1. InRbTe2 (I4/mcm, #140): DFT (LDA) calculated E_g (direct) 1.222 eV
2. ordered Rb0.5K0.5Br0.5I0.5 (P4/mmm, #123), +3.6% (001) biaxial strain: GW (G0W0@PBE) calculated E_g (direct) 6.111 eV
3. MgCd2HgSe4 (Cm): HSE06@PBE calculated E_g (direct) 1.443 eV
4. Sc2GeSiO7 (Cm), +1.6% biaxial strain in the (001) plane: r²SCAN+rVV10 calculated E_g (direct) 5.138 eV
5. 6H-zinc monosulfide, -1.6% (0001) biaxial strain: DFT-PBE calculated E_g (direct) 2.255 eV; vs lab value: unstrained ZnS (6H, P63mc): band gap 3.84 eV
6. W3MoO12 (P4/mmm), at 6 GPa: DFT-PBE calculated E_g (direct) 0.351 eV
7. HfSSe (C2/m, #12): PBE+D3(BJ) calculated E_g (direct) 0.430 eV
8. Bi3SbS6 (R-3m): PBE+D3(BJ) calculated E_g (direct) 0.385 eV
9. HfSnS4 (P-3m1): DFT-HSE06 calculated E_g (direct) 2.467 eV
10. ordered InGa0.5Al0.5S3 (R3, #146): HSE06@PBE calculated E_g (direct) 1.680 eV
11. ordered RbCl0.5Br0.5 (P4/mmm, #123): HSE06@PBE calculated E_g (direct) 5.299 eV
12. ordered CdS0.25Se0.5Te0.25 (Cm, #8): HSE06@PBE calculated E_g (direct) 1.102 eV